compound	symmetry	method	density of states within about 0.4 eV of the Fermi level [states/eV per atom]
LaIrPdSb2	P4/nmm, No. 129	optB88-vdW	0.443